zinc scandium hafnium nitride ZnSc8Hf7N16 [R-3m, #166]; DFT-r2SCAN; ΔR between polarizations at 633 nm 8 points; color coordinate difference a* − b* 34
Li3ScTi4Co2Ni3Ge5 [C2, #5], temperature: 600, bands: hse06, carriers: holes, doping: 21; perturbation theory (r2SCAN); electronic contribution to the dielectric constant as entered in AMSET 20.2
BeZnGe2As4 [I-42m]; DFT-r2SCAN; ΔEf -0.22 eV/atom
MnTiO4 [Cmmm]; PBEsol+U, on the structure from r2SCAN+U; optical dielectric constant 9.44
K2CdSnTeSeS2 [Cm, #8]; DFT-HSE06; calculated E_gap 2.74 eV
LiSrO [P4/nmm]; DFT-r2SCAN; ρ 3.35 g/cm3; energy above the lowest-energy combination of other phases 21 meV/atom; E_coh per atom 4.04 eV/atom; density of states at the Fermi level 0.20 per eV per atom
tantalum vanadium carbide TaV5C3 [C2/m, #12]; r2SCAN, from the Fermi surface; average plasma frequency 3.55 eV
Mg4SiN4 [Cmcm, #63]; DFT-r2SCAN; highest hole effective mass in any crystal direction 7.20 mₑ; VB1–VB2 splitting at the VBM 0.17 eV; minimum energy spacing between the highest and second-highest valence bands near the band edge 0.12 eV; absolute VBM offset between spin channels 0.00 eV
Sc2TiS5 [C2/m]; rev-vdW-DF2; V/N 20.8 A^3/atom
PbLuBi3Si3O13 [P63, #173]; DFT-r2SCAN; modulus of rigidity 51 GPa; Young modulus 127 GPa
nickel platinum oxide NiPtO3 [P21/c, #14]; DFT-r2SCAN; V/N 10.1 A^3/atom
calcite LuBO3 [R-3c, #167]; DFT-r2SCAN; optical dielectric constant 3.25; wavenumber of the lowest optical phonon at the Γ point 104 1/cm; highest Γ-point phonon frequency including LO–TO splitting 1379 1/cm
YAgO2 [P21/c]; DFT-r2SCAN; net magnetization 0.00 μB per atom
strontium calcium nitride SrCaN [R3m, #160]; DFT-PBEsol; ρel-ph (T = 300 K, lowest-resistivity direction) 7.46 μΩ cm; resistivity anisotropy ρ_max/ρ_min 11.95; ρph(77 K) from Ziman's resistivity formula 1.20 μΩ cm; temperature coefficient of the phonon-limited resistivity at 300 K 0.397 % per K; Drude scattering time τ at 300 K 66.5 fs; PBEsol plasma energy 2.62 eV
indium oxide In14O15 [Cm, #8]; DFT-r2SCAN; ρ 5.89 g/cm3; E_coh per atom 4.18 eV/atom
V3C2P [P63/mmc, #194]; DFT-r2SCAN; modulus of rigidity 158 GPa; Young modulus 392 GPa